Computed values

At the r2SCAN+rVV10 level, anatase TiO2(001), initially without adsorbates, modified by swapping 3.1 O per square nanometre for 2 Br apiece (surface area of 1.28 nm² per cell) (remark: a rebuilt layer, which a real surface needn't reach; from a provisional projection; the starting surface has a lower form) shows a mean Br-Ti ICOHP (added Br bonded to 1 Ti) of -4.12 eV and a mean Br-Ti bond order ICOBI (added Br bonded to 1 Ti) of 0.96.